First-principles data

crystal  space group  case  method  calculated density [g/cm³]  average nearest-neighbor distance [Å]  shortest In–X distance (X in the first shell) [Å]  longest center-to-vertex distance in the In coordination polyhedron [Å]  volumetric strain [%]
CuIn4O7  C2/m, no. 12  pressurized to 16 GPa  r2SCAN  8.016  2.014  2.076  2.514  -19.41